According to r2SCAN, Os on Cu's site at the extrinsic stacking fault on (111) in Cu [Fm-3m] (remark: this method missed its lab check) has a change in fault energy per 1% of sites, estimated for a dilute random solid solution of 3.8 mJ/m². According to r2SCAN, Zr on Rh's site at the coherent twin boundary on (111) in Rh [Fm-3m] (remark: this method missed its lab check) has a change in fault energy per 1% of sites, estimated for a dilute random solid solution of -9.1 mJ/m².